DFT results

* tetragonal MgAg₂TiS₄ in I-4: PET-OMat-S+D3(BJ) (machine-learned potential) formation energy from the elements -0.88 eV per atom